An F atom (bonded to 3 Zr of the surface) of reacted CF2 (split into CF (on O and Zr) and F (on Zr)) on bare monoclinic ZrO2(-111) (coverage 0.75 per nm²) was studied in r²SCAN on r²SCAN+rVV10 geometries (remark: other products may be lower), where its Bader charge of F (ground state) equals -0.78 e, its Bader charge of F (with the core hole, counting its charge) equals -0.02 e and its adsorbate's gain of Bader electrons with the core hole (which overstates the charge transfer) equals 0.22.